Calculations on ordered Na₀.₅Cs₀.₅SrCl₃ (R3, no. 146) with PBEsol yield an elastic constant C33 of 26.85 GPa, an elastic constant C44 of 9.30 GPa, a Poisson's ratio (Hill average) of 0.344, a longitudinal speed of sound in a polycrystal of 3.281 km/s, a transverse speed of sound in a polycrystal of 1.599 km/s and an elastic Debye temperature of 168.2 K.

Calculations on La₃AgAl₃Ge₂ (P-62m, no. 189) with PBEsol yield an elastic constant C33 of 145.0 GPa, an elastic constant C44 of 69.07 GPa, a Poisson's ratio (Hill average) of 0.293, a longitudinal speed of sound in a polycrystal of 4.476 km/s, a transverse speed of sound in a polycrystal of 2.424 km/s and an elastic Debye temperature of 285.1 K.

Calculations on TiV₂SiC₄ (P3m1, no. 156) with HSE06 yield an elastic constant C33 of 365.3 GPa, an elastic constant C44 of 47.23 GPa, a Poisson's ratio (Hill average) of 0.340, a longitudinal speed of sound in a polycrystal of 8.744 km/s, a transverse speed of sound in a polycrystal of 4.305 km/s and an elastic Debye temperature of 640.6 K.

With PBEsol, we obtain for NaLiPdF6 (P312) an elastic constant C33 of 38.76 GPa, an elastic constant C44 of 17.00 GPa, a Poisson's ratio (Hill average) of 0.280, a longitudinal speed of sound in a polycrystal of 3.884 km/s, a transverse speed of sound in a polycrystal of 2.147 km/s and an elastic Debye temperature of 304.7 K.

With PBEsol, we obtain for TiNiGe (P-62m, no. 189) an elastic constant C33 of 260.9 GPa, an elastic constant C44 of 114.9 GPa, a highest zone-centre vibration of the computed cell of 313.0 cm⁻¹, a Poisson's ratio (Hill average) of 0.288, a longitudinal speed of sound in a polycrystal of 6.292 km/s and a transverse speed of sound in a polycrystal of 3.436 km/s.

Calculations on GaB₂NSb₂ (P3m1, no. 156) with PBEsol yield an elastic constant C33 of 244.9 GPa, an elastic constant C44 of 55.86 GPa, a Poisson's ratio (Hill average) of 0.232, a longitudinal speed of sound in a polycrystal of 5.689 km/s, a transverse speed of sound in a polycrystal of 3.360 km/s and an elastic Debye temperature of 438.7 K.

With PBEsol, we obtain for TiCoSi (P4/nmm, no. 129) an elastic constant C33 of 360.3 GPa, an elastic constant C44 of 82.18 GPa, a Poisson's ratio (Hill average) of 0.276, a longitudinal speed of sound in a polycrystal of 7.372 km/s, a transverse speed of sound in a polycrystal of 4.098 km/s and an elastic Debye temperature of 578.6 K.

Calculations on Nb₄WCr (P4/mmm, no. 123) with PBEsol yield an elastic constant C33 of 306.0 GPa, an elastic constant C44 of 19.42 GPa, a Poisson's ratio (Hill average) of 0.412, a longitudinal speed of sound in a polycrystal of 5.029 km/s, a transverse speed of sound in a polycrystal of 1.949 km/s and an elastic Debye temperature of 260.3 K.